Calculated properties

| formula | symmetry | theory | result |
|---|---|---|---|
| Sr₂LaTaO₆ | I4/m | HSE06 | calculated VBM–CBM gap 5.20 eV |
| ThSbTe | I4/mmm | r²SCAN+rVV10 | volume per atom 29.8 A^3/atom |